First-principles data

P63mc KSnAs(10-10) on Fm-3m GeTe(100) | r2SCAN+rVV10 | work of separation W_sep: 0.481 J/m^2 | smallest cross-interface atomic separation: 2.97 angstrom | dipole potential step across the interface: -0.718 eV
Pm-3m ZrRu(100) on Fm-3m HfC(100) | r2SCAN+rVV10 | work of separation W_sep: 4.98 J/m^2 | smallest cross-interface atomic separation: 2.06 angstrom | ΔΦ (film relative to the substrate): -0.0514 eV
F-43m CdS(100) on C2/m Ga2O3(100) | r2SCAN+rVV10 with HSE06 band edges | valence band lineup (film measured from the substrate): 1.91 eV | conduction band lineup (film measured from the substrate): -0.144 eV
AlAs(110)/Rb2TeCl6(110) interface | r2SCAN+rVV10 | work of separation W_sep: 0.797 J/m^2 | smallest cross-interface atomic separation: 2.18 angstrom | dipole potential step across the interface: 0.987 eV
CaCO3(10-14)/AsS2(100) interface | r2SCAN+rVV10 | work of separation W_sep: 0.278 J/m^2 | smallest cross-interface atomic separation: 2.85 angstrom | dipole potential step across the interface: 0.128 eV
Sb(0001) on YOF(0001) (rhombohedral oxyfluoride structure) | r2SCAN+rVV10 with HSE06 band edges | n-type SBH: 3.34 eV
BiOCl(001)/TmOI(001) interface | r2SCAN+rVV10 | work of separation W_sep: 0.318 J/m^2 | smallest cross-interface atomic separation: 3.93 angstrom | dipole potential step across the interface: 0.177 eV
WSe2 monolayer/Nb(100) | r2SCAN+rVV10 | ideal work of separation (unrelaxed): 1.43 J/m^2 | sheet-to-surface distance: 2.35 angstrom | contact work function: 3.64 eV | vacuum level shift on adding the 2D layer: 0.402 eV
TiO2(100) (P42/mnm) on BaAgP(10-12), fit 2 | r2SCAN+rVV10 with HSE06 band edges | valence band lineup (film measured from the substrate): -3.18 eV | conduction band lineup (film measured from the substrate): -0.543 eV
P-3m1 SrZn2As2(0001) on Fm-3m Rb2TeCl6(111) | r2SCAN+rVV10 with HSE06 band edges | valence band lineup (film measured from the substrate): 2.76 eV | conduction band lineup (film measured from the substrate): 0.774 eV
CaS(100)/cubic C(100) interface | r2SCAN+rVV10 | smallest cross-interface atomic separation: 1.83 angstrom
hexagonal MoS2(0001)/LaSF(001) interface | r2SCAN+rVV10 | work of separation W_sep: 0.303 J/m^2 | smallest cross-interface atomic separation: 3.45 angstrom | dipole potential step across the interface: -0.0894 eV
monoclinic Y6CN2 (C2/m) | r²SCAN | mean atomic volume: 21.9 Å³ per atom
SrZn2As2(10-11)/ScAlN2(110) [wurtzite (10-10)] interface | r2SCAN+rVV10 | work of separation W_sep: 1.19 J/m^2 | smallest cross-interface atomic separation: 1.94 angstrom | dipole potential step across the interface: 0.771 eV
Ag(100)/Sr3Ti2O7(001) interface | r2SCAN+rVV10 (remark: this method failed a lab check: work of separation) | work of separation W_sep: 0.692 J/m^2
ScAl3(110)/RbDyS2(10-14) interface | r2SCAN+rVV10 (remark: this method failed a lab check: work of separation) | work of separation W_sep: 0.971 J/m^2
Ag(110)/ZnSnAs2(110) contact | r2SCAN+rVV10 with HSE06 band edges (remark: this method failed a lab check: a barrier's change between two metals on one substrate) | n-type SBH: 0.257 eV | p-type SBH: 0.386 eV
CdTe(100)/rhombohedral CuAlO2(11-20) interface, fit 2 | r2SCAN+rVV10 | work of separation W_sep: 0.691 J/m^2 | smallest cross-interface atomic separation: 2.25 angstrom | dipole potential step across the interface: 0.0344 eV
HfIr on amorphous HfO2 | r2SCAN with HSE06 band edges (remark: a learned potential made the glass; doubtful) | p-type SBH: 4.08 eV
I-4 Zr3Te(110) on Im-3m W(110) | r2SCAN+rVV10 | work of separation W_sep: 4.34 J/m^2 | smallest cross-interface atomic separation: 2.34 angstrom | ΔΦ (film relative to the substrate): -1.40 eV
trigonal SiO2(10-10)/Sr2B2O5(101) interface | r2SCAN+rVV10 | work of separation W_sep: 1.79 J/m^2 | smallest cross-interface atomic separation: 1.64 angstrom | dipole potential step across the interface: 5.97 eV
GaSb(110) on SrO(100) | r2SCAN+rVV10 with HSE06 band edges | valence band lineup (film measured from the substrate): 2.23 eV | conduction band lineup (film measured from the substrate): -1.93 eV
hexagonal Ti-Al-Sn compound Ti6AlSn (P-6m2), partner: Zn(0001), face: (0 0 1) | a learned potential, on a structure that it relaxed and DFT didn't | Wad on Zn(0001) (MLIP energies and geometry, not DFT-relaxed): 2.53 J/m^2 | MLIP wetting ratio with Zn(0001) (MLIP-relaxed structure, no DFT relaxation): 2.102
α-W(110)/ZrSi2(010) interface | r2SCAN+rVV10 | work of separation W_sep: 5.00 J/m^2 | smallest cross-interface atomic separation: 2.49 angstrom | ΔΦ (film relative to the substrate): -0.361 eV